Calculated properties

HSE06 run on Ba2NbVO6 (I4/mmm) finished: theoretical band gap = 1.75 eV